Computed values

r2SCAN+rVV10 predicts that the reaction O-H* + MoCl5 → O-MoCl4* + HCl at a full inhibitor layer of (3-aminopropyl)triethoxysilane (bound by APTES + H* → SiC7H18NO2* + C2H6O; 1.4 per nm²) on a-SiO2 (4.1 OH/nm²) (1.45 nm² cell) (remark: not checked against measurements; one patch of a glass that a learned potential made; the slab has a lower form) has a reaction energy with the products still adsorbed, referenced to the separated reactants of 0.05 eV.

rev-vdW-DF2 gives the surface reaction MoO2I(a) → MoO2(a) + I(a) on the Si termination of hexagonal MoSi2(10-11) (remark: this method puts whole depositions too far uphill; the surface itself rearranges) an energy of reaction with all species adsorbed separately of -0.13 eV.

r2SCAN+rVV10//rev-vdW-DF2 predicts that the reaction MoH2(Cp)* → MoH(Cp)* + H* on Mo(110) (remark: this method puts whole depositions too far uphill) has an energy of reaction with all species adsorbed separately of -0.14 eV.

r2SCAN+rVV10//rev-vdW-DF2 predicts that ring opening of adsorbed cyclo[C(CHC)CCHCHCH] to CCHCHCHCCHC* on Rh(211) (remark: not checked against measurements; the slab's lower magnetic state isn't used) has an energy of reaction with all species adsorbed separately of -0.21 eV.

r2SCAN+rVV10//rev-vdW-DF2 predicts that the reaction Al(C2H5)2(acac)* → Al(C2H5)(acac)* + C2H5* on Al-terminated θ-CuAl2(001) (acac: acetylacetonate) (remark: this method puts whole depositions too far uphill) has an energy of reaction with all species adsorbed separately of -0.29 eV.

rev-vdW-DF2//r2SCAN+rVV10 predicts that the reaction [C4H7O]* + Hf(NMe2)4 → NMe2* + [C4H7O]Hf(NMe2)3* (Hf(NMe2)4 = tetrakis(dimethylamido)hafnium) at a full inhibitor layer of butanal (bound by butanal → C4H7O* + ½ H2; 3.8 per nm²) on bare ruthenium(0001) (1.57 nm² cell) (remark: not checked against measurements) has a reaction energy with the products still adsorbed, referenced to the separated reactants of 0.10 eV.

optB88-vdW//rev-vdW-DF2 gives the Ir(111) surface reaction between an adsorbed hfac ligand and H2O* that produces H(hfac)* and OH* (Hhfac: hexafluoroacetylacetone (enol), hfac: hexafluoroacetylacetonate) (remark: not checked against measurements) an energy of reaction with all species adsorbed separately of 0.21 eV.

optB88-vdW//r2SCAN+rVV10 predicts that the reaction O-[C6H11]* + MoCl5 → O-MoCl4* + [C6H11]Cl at a full inhibitor layer of 3-hexyne (bound by hexyne + H* → C6H11*; 2.7 per nm²), less one molecule per cell, on model native oxide of Mo: a-MoO3, 4.1 OH nm⁻² (1.46 nm² cell) (remark: not checked against measurements; a structure isn't fully relaxed; one patch of a glass that a learned potential made) has a reaction energy with the products still adsorbed, referenced to the separated reactants of -0.06 eV.